Calculated properties

| formula | space group | theory | result |
|---|---|---|---|
| Ti4Mn3Pt | Pmmm | r²SCAN | mean atoms-in-molecules (AIM) basin volume for Ti 9.8 Å³; mean atoms-in-molecules (AIM) basin volume for Mn 16.4 Å³; mean atoms-in-molecules (AIM) basin volume for Pt 22.2 Å³ |
| Y2CuB2 | Cmmm | r²SCAN | 4d orbital population per Y atom (occupied states) 2.1; centre of gravity of the occupied Y 4d states with respect to the Fermi energy -2.30 eV; 3d orbital population per Cu atom (occupied states) 9.7; centre of gravity of the occupied Cu 3d states with respect to the Fermi energy -3.04 eV; 2p orbital population per B atom (occupied states) 2.5; centre of gravity of the occupied B 2p states with respect to the Fermi energy -3.44 eV |
| BaIn5 | Cmmm | r²SCAN | interband part of Im ε(ω) at a photon energy of 3 eV 11; interband part of Im ε(ω) at a photon energy of 5 eV 2.9 |
| FrRbO2 | C2/c | r2SCAN+rVV10 | average Bader charge of Fr 0.83 e; average Bader charge of Rb 0.82 e; average Bader charge of O -0.82 e |